Computed values

When Ge_N in wurtzite gallium nitride (P6_3mc, #186) (charge +1, spin 1, about C3v symmetry, nucleus: Ga with 4 N at 1.96 Å, 3.31 Å from the atom with the most spin) is calculated with DD-PBE0 on HSE06 geometries, the e²qQ/h for ⁶⁹Ga is 0.90 MHz and the atomic spin population (Voronoi partitioning) is -0.003 electrons.
We ran DD-PBE0 on HSE06 geometries on V_Ga in beta-gallium oxide (charge +2, spin 3/2, on the Ga site with 4 O at a mean 1.84 Å, about C1 symmetry, nucleus: Ga with 4 O at 1.83 to 1.87 Å, 6.17 Å from the atom with the most spin, mean of 2 alike) (remark: a lower, rearranged state exists; the state is in doubt; the ground state is unsure) and found that its e²qQ/h for ⁶⁹Ga is -22.5 MHz and its atomic spin population (Voronoi partitioning) is -0.005 electrons.